Crystal; Case; Method; Remark; Result
low-density amorphous InGaZnO₄ (5.24 g/cm³); "Zn atom (with a share of the trapped electrons; neighbours O at 2.01, 2.18 and 2.45 Å; nearest metal Ga at 2.50 Å; 1.44 Å from the defect) at an O vacancy (charge 0; the missing O was bonded to 2 Ga and 1 Zn; nearest metals Zn at 1.4 Å, Ga at 1.7 Å, Ga at 2.8 Å, Ga at 3.6 Å and In at 3.7 Å)"; HSE06 ΔSCF on r²SCAN geometries; "not checked against measurements; a learned potential made the glass"; core-level Zn 2p binding-energy shift (relative to its element's mean in the defect-free film) 0.65 eV
amorphous In-Ga-Zn-O (In:Ga:Zn = 2:1:2); "Zn atom (neighbours O at 1.84, 1.93, 1.97 and 2.12 Å; nearest metal In at 2.85 Å; 3.42 Å from the defect) at interstitial H (charge +1; as a hydroxyl; nearest metals In at 2.5 Å, In at 2.7 Å, In at 2.8 Å, Zn at 2.8 Å and In at 2.9 Å)"; LAK ΔSCF on r²SCAN geometries; "not checked against measurements; a learned potential made the glass; includes a lasting rearrangement of the glass; without the cell's charged background, about 0.2 eV higher per unit of positive charge"; core-level Zn 2p binding-energy shift (relative to its element's mean in the defect-free film) -0.46 eV
amorphous In-Ga-Zn-O (In:Ga:Zn = 1:1:4); "Zn atom (neighbours O at 1.96, 2.01 and 2.06 Å; H at 1.65 Å; nearest metal Zn at 2.91 Å; 1.65 Å from the defect) at interstitial H (charge -1; as H on metal; nearest metals Zn at 1.6 Å, Zn at 1.9 Å, Zn at 2.6 Å, Zn at 2.8 Å and Zn at 2.9 Å)"; HSE06 ΔSCF on r²SCAN geometries; "not checked against measurements; a learned potential made the glass; usually not the lowest form at this charge; includes a lasting rearrangement of the glass; without the cell's charged background, about 0.2 eV higher per unit of positive charge"; core-level Zn 2p binding-energy shift (relative to its element's mean in the defect-free film) 0.26 eV
amorphous In-Zn mixed oxide with a molar In-to-Zn ratio of 1:3; "Zn atom (neighbours O at 1.90, 1.93 and 2.11 Å; H at 1.55 Å; nearest metal Zn at 2.55 Å; 1.55 Å from the defect) at an O vacancy holding one H (charge -1; as H on metal; the missing O was bonded to 1 In and 3 Zn; nearest metals Zn at 1.5 Å, Zn at 2.0 Å, Zn at 2.1 Å, In at 2.1 Å and In at 3.5 Å)"; LAK ΔSCF on r²SCAN geometries; "not checked against measurements; a learned potential made the glass; it may ionize in a larger cell; metals trap two of the electrons, and in HSE06 such forms are almost never as stable as charge +1; without the cell's charged background, about 0.2 eV higher per unit of positive charge"; core-level Zn 2p binding-energy shift (relative to its element's mean in the defect-free film) 0.22 eV
amorphous In-Ga-Zn-O (In:Ga:Zn = 1:1:2); "Zn atom (neighbours O at 2.00, 2.07, 2.09 and 2.15 Å; H at 1.66 Å; nearest metal Zn at 2.85 Å; 1.66 Å from the defect) at interstitial H (charge -1; as H on metal; nearest metals Zn at 1.7 Å, Zn at 1.7 Å, Ga at 2.5 Å, Zn at 3.0 Å and Ga at 3.2 Å)"; r²SCAN ΔSCF; "not checked against measurements; a learned potential made the glass; usually not the lowest form at this charge; without the cell's charged background, about 0.2 eV higher per unit of positive charge"; core-level Zn 2p binding-energy shift (relative to its element's mean in the defect-free film) -0.08 eV
amorphous In-Zn mixed oxide with a molar In-to-Zn ratio of 1:1; "Zn atom (with a share of the trapped electrons; neighbours O at 1.99, 2.01 and 2.05 Å; nearest metal Zn at 2.64 Å; 1.55 Å from the defect) at an O vacancy (charge 0; the missing O was bonded to 1 In and 3 Zn; nearest metals Zn at 1.5 Å, Zn at 1.7 Å, Zn at 1.7 Å, Zn at 2.7 Å and In at 3.0 Å)"; LAK ΔSCF on r²SCAN geometries; "not checked against measurements; a learned potential made the glass; it may ionize in a larger cell; includes a lasting rearrangement of the glass"; core-level Zn 2p binding-energy shift (relative to its element's mean in the defect-free film) -0.06 eV
wurtzite zinc oxide; vanadium substituting for Zn, charge +3, atom: Zn with 4 O at 1.92 to 2.23 Å, 3.3 Å from the defect; PBEsol ΔSCF on r²SCAN geometries; such values missed their lab check, which had only other elements; core-level Zn 2p binding-energy shift (relative to the perfect crystal) 1.43 eV
amorphous In-Zn oxide (In:Zn = 1:2); "Zn atom (neighbours O at 1.93, 1.95, 1.96 and 2.05 Å; nearest metal Zn at 3.02 Å; 2.3 Å from the defect) at interstitial H (charge +1; as a hydroxyl; nearest metals Zn at 2.3 Å, In at 2.6 Å, In at 2.8 Å, In at 2.9 Å and Zn at 3.2 Å)"; LAK ΔSCF on r²SCAN geometries; "not checked against measurements; a learned potential made the glass; without the cell's charged background, about 0.2 eV higher per unit of positive charge"; core-level Zn 2p binding-energy shift (relative to its element's mean in the defect-free film) -0.05 eV